First-principles data

Compound & Symmetry & System & Theory & Remark & Result & experiment \\
\hline
Mo5 Ta1 V4 & P4/mmm & - & r2SCAN & - & wavelength of the reflectance dip 430 nm; R$_{min}$ at the reflectivity dip 55 % & - \\
Gd1 O6 Pt1 Sb1 & P312 & - & r2SCAN & - & E$_{VBM}$ − E$_{VBM}$(opposite spin) 0.04 eV; conduction band edge splitting ΔE$_c$ between spin channels 0.07 eV & - \\
P1 S3 Te1 Y1 & P$\bar{1}$ & - & r2SCAN+rVV10 & - & formation energy from the elements -1.0 eV atom⁻¹ & - \\
Ag1 Cu2 Zr2 & P4/mbm & - & r2SCAN & - & average interband dielectric loss factor ε″ over the 800–2500 nm band 28 & - \\
Pb1 Pd5 Sb1 & P4/mmm & 121Sb Mössbauer effect & r2SCAN & - & δ(Sb) relative to InSb 1.94 mm/s; eQV_zz(Sb) 0.97 mm/s; electric field gradient V$_{zz}$ at Sb -2.22 ×10²¹ V/m²; EFG asymmetry parameter η at the Sb site 0.00 & - \\
S2 Sb1 Te3 Y6 & C2/m & - & r2SCAN+rVV10 & - & density of states at the Fermi level with spin-orbit coupling 0.40 per eV per atom & - \\
manganese(II) fluoride & Pbcn & - & r2SCAN+U & - & bulk modulus B 81 GPa & MnF2 (rutile, P42/mnm): bulk modulus = 88.47 GPa (300 K, isothermal, Hill average of single-crystal constants, pulse ultrasonic) \\
Au2 La7 Pt2 & Imm2 & - & r2SCAN & - & density of states at the Fermi level with spin-orbit coupling 0.94 per eV per atom & - \\
Y2Pt4Ga3Al & P-4m2 & - & r2SCAN & - & Fermi-level density of states 0.55 per eV per atom & - \\
BaAgSe2 & P4/nmm & - & r2SCAN+rVV10 & - & plasma energy 4.29 eV; Fermi velocity v$_F$ (rms) 12.3 ×10⁵ m/s; product of electrical resistivity ρ and carrier mean free path λ 32.8 ×10⁻¹⁶ Ω m²; ħω_p,min 0.13 eV; largest principal plasma frequency 5.26 eV; best-axis ρλ 21.9 ×10⁻¹⁶ Ω m² & - \\
Co1 Gd1 Si2 & Cmcm & - & r2SCAN & - & ρλ figure of merit along the worst transport axis 39.8 ×10⁻¹⁶ Ω m² & - \\
Mo14 V1 Zr1 & Cmmm & - & r2SCAN & - & hyperbolic window width 0.00 eV; average interband dielectric loss factor ε″ over the 800–2500 nm band 36 & - \\
C3 I10 La7 & P$\bar{1}$ & - & r2SCAN+rVV10 & - & avg. Bader vol. (La) 23.7 Å³; avg. Bader vol. (C) 16.2 Å³; avg. Bader vol. (I) 47.9 Å³ & - \\
Ir1 La2 Ni1 & P2$_1$/m & - & r2SCAN & - & elastic stiffness constant C$_{46}$ 5.3 GPa & - \\
breyite (calcium metasilicate) & P$\bar{1}$ & - & r2SCAN & - & hole effective mass at 37° from the a axis 1.1 m_0; effective hole mass at 37 degrees from the direction perpendicular to the a–c plane 37 m_0 & - \\
In1 Y4 & I4/m & - & r2SCAN & - & magnetization 0.14 T; spin polarisation at the Fermi level 18 % & - \\
Al1 Mg1 & Pmma & - & r2SCAN & - & atomic volume 19 Å^3/atom & - \\
Ag5 Ca2 Mg5 & Pmmm & - & r2SCAN & metallic, and in good metals electrons carry most of the heat & Pugh's ratio B/G 2.19; compressional wave velocity 4.19 km s⁻¹; v$_t$ 2.23 km s⁻¹; Debye sound velocity v$_D$ 2.49 km s⁻¹; Debye temp. 264 K; κ$_L$,min 0.61 W/mK & - \\
B2 O6 Pb1 Zr1 & R$\bar{3}$c & - & HSE06 & - & calculated energy band gap 5.5 eV & - \\
Bi1 Br8 Cs1 Zn2 & R$\bar{3}$ & - & r2SCAN+rVV10 & - & avg. Bader vol. (Cs) 39.4 Å³; avg. Bader vol. (Bi) 22.0 Å³; avg. Bader vol. (Zn) 13.9 Å³; avg. Bader vol. (Br) 37.2 Å³ & - \\
Ca3 Cu1 Ir1 O6 & C2/c & - & r2SCAN & - & elastic stiffness constant C$_{11}$ 172 GPa; elastic stiffness constant C$_{12}$ 96.7 GPa; elastic stiffness constant C$_{13}$ 87.2 GPa; elastic stiffness constant C$_{22}$ 168 GPa; elastic stiffness constant C$_{23}$ 71.9 GPa; elastic stiffness constant C$_{33}$ 216 GPa & - \\
Ag2 Al1 Cr2 S6 & C2/m & - & r2SCAN & - & barycentre of the filled part of the S 3p band referenced to the Fermi energy -2.97 eV & - \\
Cu3 Sc1 Te4 & P$\bar{4}$3m & - & r2SCAN+rVV10 & - & wavelength of the reflectance dip 710 nm; R$_{min}$ at the reflectivity dip 8 % & - \\
Al4 Cu2 Hf1 Sc1 & Amm2 & - & r2SCAN & - & Fermi-level density of states 0.49 per eV per atom & - \\